Calculated properties

| Crystal | System | Theory | Remark | Vacancy-mechanism activation energy referenced to Ni self-diffusion, ΔE$_m$ − E$_b$ with E$_b$ positive for attraction [eV] |
|---|---|---|---|---|
| Rh_Ni in a-Ni$_{55}$W$_{45}$ | mean over sites | PBEsol on r2SCAN geometries | the same calculation in r2SCAN missed its lab check; a learned potential made the glass; some hops end in hardly any well; sites were chosen for an easy hop of the host's atom | -0.08 |